Calculated properties

With r2SCAN+rVV10, we obtain for adsorbed Co2(CO)8 on bare Cu(111) (coverage 1.14 per nm², reacted: split into 2 × CoC4O4 (on Cu), 1 Co-Co bond opened) (remark: this method missed its lab check; other products may be lower) a reactive adsorption energy E_ads vs. gas-phase adsorbate (more negative = stronger binding) of -3.26 eV.